Calculated properties

compound	space group	system	measured	method	calculated smallest direct gap [eV]
1T-SnSe2	-	shear strain of +1.8% between the [1-100] and [0001] directions	unstrained SnSe2 (CdI2 type, P-3m1): smallest direct gap 1.62 eV (single crystal, 300 K, forbidden direct transitions, optical absorption edge)	DFT-LDA	0.907
LuAl3O6	R3	-	-	HSE06@PBE	7.071
orthorhombic Ga2 N3 Y1	Immm	-	-	HSE	1.870
SnPbBr4	P2/m	+3.6% shear strain between [010] and [001]	-	HSE06@PBE	2.873
orthorhombic Ge1 O4 Si1	C222_1	shear strain of +3.6% between the [010] and [100] directions	-	HSE06@PBE	5.944
O3 Sn2 Zn1	-	sheet	-	GGA-PBEsol	2.284
rhombohedral As1 Br1 Na1 Y1	R3m	under biaxial strain of -2% in the (0001) plane	-	GW (G₀W₀@PBEsol)	2.854
monoclinic In1 N4 Sc2 Y1	P2/m	-	-	r²SCAN	1.211
cubic Pd1 Sn1 Ti1	F-43m	at the lattice parameters of HfPdSn	-	GW (G₀W₀@PBE)	1.360
rock-salt NaBr	Fm-3m	-	band gap 7.5 eV (NaCl structure)	HSE	5.444
cubic C1 O2	Fd-3m	-	-	r²SCAN	4.124
hexagonal O2 Sn1	P6_222	-	O2 Sn1 (rutile, P42/mnm): band gap 3.59 eV	mBJ+SOC	4.103
trigonal Al6 As1 P5	P3m1	at the lattice parameters of Ga6P5As	-	DFT-LDA	2.170
rhombohedral Li1 Nb2 O6 Rb1	R3	at the lattice parameters of KLiNb2O6	-	HSE06@PBE	5.952
orthorhombic Ge1 O4 Ti1	Cmmm	-	-	HSE	2.910
tetragonal Lu1 Mg1 O4 Sc1	I4mm	-	-	HSE	4.796